Formula; Symmetry; System; Method; Remark; Mean dopant–neighbour distance over the 4 closest atoms [Å]
AlMg3Ba2Ge4; P-4m2, No. 115; As_Ge center (site 1 of 3), 12.5% As; r2SCAN; doubtful: the k-mesh, or the interpolation on it, may be too coarse; 2.715